Simulation summary

amorphous InGaZnO4, In atom (with a share of the trapped electrons; neighbours O at 2.17, 2.20, 2.22 and 2.25 Å; nearest metal In at 2.84 Å; 2.03 Å from the defect) at an O vacancy (charge 0; the missing O was bonded to 2 In, 1 Ga and 1 Zn; nearest metals In at 2.0 Å, In at 2.1 Å, Ga at 2.4 Å, Zn at 2.4 Å and In at 3.2 Å)
functional: r²SCAN
remark: a learned potential made the glass
excess s-electron population in the atomic sphere over that of the same atom in the absence of the defect: 0.13